Calculated properties

* ordered Ba0.25Sr0.75MgAg (space group Amm2, #38): r2SCAN meta-GGA average nearest-neighbor distance around Sr (CN = 9) 3.535 angstrom